α-quartz SiO2(0001) with 9.7 × 10¹⁴ F atoms/cm², etch step (*O)SiF3 + FNO(g) → *ONO + SiF4(g) (FNO breaking the last Si-O back bond; once the site has reacted with 1 HF), periodic slab with a lateral area of 1.44 nm² by r2SCAN+rVV10 => length of the new O-N bond in the product 1.63 Å